First-principles data

[optB88-vdW//rev-vdW-DF2] reaction Cu(acac)2* → Cu(CH3C(O)CHC(CH2)O)(acac)* + H* on Al/Cu-terminated θ-CuAl2(101), acac: acetylacetonate (remark: this method puts whole depositions too far uphill): energy change of the surface reaction, each species adsorbed on its own = 0.28 eV